DFT (PBEsol) gives Sn4Te3Se (space group No. 221) (remark: doubtful: the cell and its end members may not have kept one structure) a mixing energy relative to SnTe and SnSe in the Fm-3m structure of 22.93 meV atom⁻¹.
SevenNet-l3i5 (machine-learned potential) gives Sn2TeSe (space group P4/mmm) (remark: doubtful: the cell and its end members may not have kept one structure) a mixing energy relative to SnTe and SnSe in the Fm-3m structure of 27.99 meV atom⁻¹.